Computed values

According to GGA-PBEsol, a Si self-interstitial (Si(i)) in orthorhombic Ni2Si (Pnma, #62) (remark: not checked against measurements; its lowest form is Si on Ni's site plus Ni interstitial) has an effective E_f of the defect in stoichiometric material at 300 °C of 4.20 eV and a binding energy (Si on Ni's site and Ni interstitial, positive if bound) of 1.45 eV. According to RPBE, the Al adatom on Al/Ti-terminated L10 TiAl(101) (ideal cut) (remark: not checked against measurements; uses lower magnetic states in which it wasn't relaxed) has an E_form^eff (T = 300 °C, vs. bulk crystal at exact stoichiometry) of 1.14 eV. At the GGA-PBEsol level, Si–vacancy pair on the Pd sublattice in hexagonal Pd2Si (P-62m, #189) (remark: the same calculation in r2SCAN missed its lab check on diffusion in compounds; its lowest form is 2 × Pd vacancy plus Si interstitial; may not be converged with the cell's size; may depend on the cell's size; the crystal distorts easily, so it may depend on the cell) shows an effective E_f of the defect in stoichiometric material at 300 °C of 2.85 eV. At the RPBE level, a missing Re atom (v(Re)) in orthorhombic Al6Re (Cmcm, #63) (remark: the same calculation in r2SCAN missed its lab check on diffusion in compounds) shows an effective E_f of the defect in stoichiometric material at 300 °C of 1.07 eV. At the RPBE level, interstitial Al in Al3Lu (Pm-3m) (remark: not checked against measurements) shows an effective E_f of the defect in stoichiometric material at 300 °C of 1.63 eV. According to r²SCAN, interstitial V in VSi2 (P6222) (remark: not checked against measurements) has an effective E_f of the defect in stoichiometric material at 300 °C of 5.71 eV. According to RPBE, a missing Si atom (v(Si)) in orthorhombic ZrSi2 (Cmcm, #63) (remark: the same calculation in r2SCAN missed its lab check on diffusion in compounds) has an effective E_f of the defect in stoichiometric material at 300 °C of 1.02 eV. At the RPBE level, the rhodium vacancy at the aluminum-terminated (210) face of RhAl in the CsCl structure (ideal cut, lowest-energy termination) (remark: not checked against measurements) shows an E_form^eff (T = 300 °C, vs. bulk crystal at exact stoichiometry) of 0.85 eV. According to r²SCAN, an isolated Al adatom on C2/m-phase CuAl(001) with Al/Cu termination (ideal cut, lowest-energy termination, cell with β = 125°) (remark: not checked against measurements) has an E_form^eff (T = 300 °C, vs. bulk crystal at exact stoichiometry) of 0.44 eV. At the r²SCAN level, interstitial Si in Pt2Si (I4/mmm) (remark: not checked against measurements) shows an effective E_f of the defect in stoichiometric material at 300 °C of 3.11 eV. According to r²SCAN, the Rh vacancy on Rh/Si-terminated MnP-type RhSi(101) (top atoms shifted to the lowest form found in the cut's own cell) (remark: not checked against measurements) has an E_form^eff (T = 300 °C, vs. bulk crystal at exact stoichiometry) of 1.14 eV. At the r²SCAN level, a missing vanadium atom (Va(V)) in tetragonal Al3V (I4/mmm, #139) (D022 structure) (remark: this method missed its lab check on diffusion in compounds; uses lower magnetic states in which it wasn't relaxed) shows an effective E_f of the defect in stoichiometric material at 300 °C of 1.36 eV.